DFT results

We ran transition-state theory on rev-vdW-DF2//r2SCAN+rVV10 on the reaction Hf(NEtMe)4 → C12H31HfN4* + H* (by C-H scission; Hf(NEtMe)4 = tetrakis(ethylmethylamido)hafnium) at a full inhibitor layer of ethanol (bound by EtOH → C2H5O* + ½ H2; 4.7 per nm²), less one molecule per cell, on clean Cu(111) surface (10 Pa gas pressure, 1.48 nm² cell) (remark: not checked against measurements; a product has no bond to the surface, and might desorb; with estimated vibrations) and found that its log10 of the reverse rate constant in s⁻¹ (250 °C) is 11.0.
We ran transition-state theory on r2SCAN+rVV10 on the reaction AlEt3 → AlEt2* + Et* (AlEt3 = triethylaluminium) at a full inhibitor layer of aniline (bound by aniline → C6H6N* + ½ H2; 1.9 per nm²), less one molecule per cell, on clean Ru(0001) surface (10 Pa gas pressure, 1.57 nm² cell) (remark: not checked against measurements; an unconfirmed saddle; with estimated vibrations) and found that its log10 of the reverse rate constant in s⁻¹ (250 °C) is 11.9 and its log10 of the forward rate per site in s⁻¹, ignoring the reverse reaction (250 °C) is 4.3.
We ran transition-state theory on rev-vdW-DF2//r2SCAN+rVV10 on the reaction Ru(EtCp)(NC4H4) → C11H12NRu* + H* (by C-H scission; Ru(EtCp)(NC4H4) = (ethylcyclopentadienyl)(pyrrolyl)ruthenium) on clean W(110) surface (10 Pa gas pressure, 1.13 nm² cell) (remark: this method missed its lab check on sticking probabilities; with estimated vibrations) and found that its log10 of the reverse rate constant in s⁻¹ (250 °C) is 6.1 and its log10 of the reaction probability per collision (250 °C) is 0.0.
We ran transition-state theory on r2SCAN+rVV10 on the reaction Hf(NMe2)4 → C8H23HfN4* + H* (by C-H scission; Hf(NMe2)4 = tetrakis(dimethylamido)hafnium) at a full inhibitor layer of ethanol (bound by EtOH → C2H5O* + ½ H2; 4.2 per nm²), less one molecule per cell, on clean Pt(111) surface (10 Pa gas pressure, 1.67 nm² cell) (remark: not checked against measurements; from a constrained structure, not a true saddle; with estimated vibrations) and found that its log10 of the reverse rate constant in s⁻¹ (250 °C) is 7.7 and its log10 of the reaction probability per collision (250 °C) is 0.0.
When the reaction InCp → In* + C5H5* (InCp = (cyclopentadienyl)indium) on bare TiN(100) (1.16 nm² cell, gas at 10 Pa) is calculated with transition-state theory on rev-vdW-DF2//r2SCAN+rVV10 (remark: this method missed its lab check on sticking probabilities; a lower path may exist), the log10 of the reverse rate constant in s⁻¹ (250 °C) is 5.1.
When the reaction [C2F3O2]* + Hf(NMe2)4 → NMe2* + [C2F3O2]Hf(NMe2)3 (Hf(NMe2)4 = tetrakis(dimethylamido)hafnium) at a full inhibitor layer of CF3COOH (bound by CF3COOH + OH* → C2O2F3* + H2O; 3.4 per nm²) on a-SiO2 with an OH site density of 4.1 sites/nm² (10 Pa gas pressure, 1.45 nm² cell) is calculated with transition-state theory on ωB97M-V//r2SCAN+rVV10 (remark: not checked against measurements; a higher saddle may lie on the way; from a constrained structure, not a true saddle; one patch of a glass that a learned potential made; the by-product is still bonded; the slab has a lower form; with estimated vibrations), the log10 of the reverse rate constant in s⁻¹ (250 °C) is 6.8.
We ran transition-state theory on optB88-vdW//r2SCAN+rVV10 on the reaction [CHO2]* + MoCl5 → Cl* + [CHO2]MoCl4* at a full inhibitor layer of HCOOH (bound by HCOOH → CHO2* + ½ H2; 7.2 per nm²) on clean Mo(110) surface (10 Pa gas pressure, 1.54 nm² cell) (remark: not checked against measurements; each molecule is taken to wait as the bound ion; from a constrained structure, not a true saddle; the constraint may raise the top; with estimated vibrations) and found that its log10 of the reverse rate constant in s⁻¹ (400 °C) is 10.2.
We ran transition-state theory on r2SCAN+rVV10 on the reaction [C4H9O3P]H* + MoOCl4 → [C4H9O3P]MoOCl3* + HCl at a full inhibitor layer of butylphosphonic acid (bound by BuPO3H2 + OH* → PC4H10O3* + H2O; 5.4 per nm²), less one molecule per cell, on amorphous Al2O3 with 7.2 OH per nm² (1.11 nm² cell, gas at 10 Pa) (remark: not checked against measurements; a chelated product may be lower; one patch of a glass that a learned potential made; the reference layer relaxed to a lower form; the slab has a lower form; with estimated vibrations) and found that its log10 of the reverse rate constant in s⁻¹ (400 °C) is 7.2.
We ran transition-state theory on rev-vdW-DF2//r2SCAN+rVV10 on the reaction O-H* + Ru(EtCp)2 → O-Ru(EtCp)* + EtCpH (Ru(EtCp)2 = bis(ethylcyclopentadienyl)ruthenium) at a full inhibitor layer of acetylacetone (enol) (bound by Hacac + OH* → C5H7O2* + H2O; 3.3 per nm²) on amorphous HfO2 with 6.7 OH per nm² (1.19 nm² cell, gas at 10 Pa) (remark: not checked against measurements; a higher saddle may lie on the way; a surface atom is drawn up, over an unknown barrier; an unconfirmed saddle; one patch of a glass that a learned potential made; with estimated vibrations) and found that its log10 of the reverse rate constant in s⁻¹ (250 °C) is 9.4 and its log10 of the reaction probability per collision (250 °C) is -39.7.
We ran transition-state theory on rev-vdW-DF2//r2SCAN+rVV10 on the reaction WF6 → WF5* + F* at a full inhibitor layer of acetylacetone (enol) (bound by Hacac + NH2* → C5H7O2* + NH3; 3.4 per nm²) on amorphous Si3N4 with 4.3 NH2 and 4.3 NH per 100 Å² of surface (10 Pa gas pressure, 1.16 nm² cell) (remark: not checked against measurements; from a constrained structure, not a true saddle; its edge-sharing tetrahedra may be unusually reactive; one patch of a glass that a learned potential made; the slab has a lower form; with estimated vibrations) and found that its log10 of the reverse rate constant in s⁻¹ (400 °C) is 6.3.